Simulation summary

r2SCAN+rVV10 gives Nb₀.₆₃Ti₀.₃₇O₂.₃₁₅ glass (remark: a learned potential made the glass) a minimum thermal conductivity κ_min at 300 K from the Cahill model of 0.93 W/(m·K), a Cahill-Pohl minimum thermal conductivity at high temperature of 1.0 W/(m·K), a longitudinal sound velocity vl of 4.93 km/s and a S-wave velocity of 2.77 km/s.